First-principles data

## slab model of the tetragonal HfO$_2$ (101) surface (P42/nmc, free-standing, 5 cation layers), indices referred to a 3.6 × 3.6 × 5.2 Å cell, 4 O adsorbed as peroxide per 45 Å² surface cell on each side
r2SCAN+rVV10 results
remark: the same calculation in HSE06 missed its lab check; it may have no barrier to the lower form; only metastable; the k-mesh can miss a band edge
ionization energy (IE) from the bulk VBM to the mean vacuum level of the two faces: 8.21 eV

## unsupported 8-cation-layer Hf$_{0.5}$Zr$_{0.5}$O$_2$ (011) slab cleaved from the monoclinic P21/c phase, ordering: alternating Hf/Zr planes, added O (as peroxide): 3 per face per cell, cell area: 38 Å²
one-shot HSE06 on r2SCAN+rVV10 orbitals and geometries results
remark: not checked against measurements; the k-mesh can miss a band edge
ionization energy (IE) on the side with the higher vacuum energy: 8.43 eV
ionization energy of the surface with the lower vacuum level: 7.64 eV
electron affinity χ on the side with the higher vacuum level: 3.65 eV
χ (surface with lower E$_{vac}$): 2.86 eV
calculated band gap (counting any surface states): 4.78 eV